According to r2SCAN, ordered LiLuPdSi0.5Ge0.5 [P3m1] (3:3 superlattice) has a ΔEf of -0.75 eV atom⁻¹.

At the optPBE-vdW level, CuPdAu2Ni2Sn4 [P3m1] (2:2 superlattice) (remark: doubtful: it includes the strain energy of another functional's geometry) shows a ΔEf of -0.12 eV atom⁻¹.

At the r2SCAN level, ordered Rb0.5K0.5NbO3 [Amm2] (2:2 superlattice) shows a ΔEf of -2.79 eV atom⁻¹.

According to r2SCAN, HfPdRuCu [P4/mmm] (2:2 superlattice) has a ΔEf of -0.49 eV atom⁻¹.

At the HSE06 level, Eu4As2O [I4/mmm] shows a ΔEf of -1.74 eV atom⁻¹.

According to PBEsol, BaPtGaSnGe [Amm2] (2:2 superlattice) has a ΔEf of -0.71 eV atom⁻¹.

At the HSE06 level, MgZnC [P4/mmm] (2 + 2 superlattice) shows a ΔEf of 0.44 eV atom⁻¹.

At the PBEsol level, Ni2GaSnAl [P2/m] (1:1 superlattice) shows a ΔEf of -0.41 eV atom⁻¹.

According to optB88-vdW, half-Heusler YbPdSb (remark: doubtful: it includes the strain energy of another functional's geometry) has a ΔEf of -0.92 eV atom⁻¹.

At the TM level, Y4CdPdAg2 [P4/nmm] (2:2 superlattice) (remark: doubtful: it includes the strain energy of another functional's geometry) shows a ΔEf of -0.40 eV atom⁻¹.

According to r2SCAN, Co4Fe2AlGa [P4/mmm] (1 + 1 superlattice) has a ΔEf of -0.34 eV atom⁻¹.

In the lab, AuAl (phase not stated) shows a formation enthalpy of -77.4 kJ/mol (assumed ordered). According to HSE06, AuAl [P21/m] has a ΔEf of -0.41 eV atom⁻¹.

According to r2SCAN, ordered MgSi0.5Ge0.5O3 [C2/m] (1:1 superlattice) has a ΔEf of -2.56 eV atom⁻¹.

At the PBEsol level, Cu2Al3 [P-3m1] shows a ΔEf of -0.17 eV atom⁻¹.

At the r2SCAN level, LaScAg2Cd2P4 [P3m1] (1:1 superlattice) shows a ΔEf of -0.72 eV atom⁻¹.

At the MACE-MPA-0 (machine-learned potential) level, La2FeIrPd2Sb4 [P4mm] (1:1 superlattice) shows a ΔEf of -0.75 eV atom⁻¹.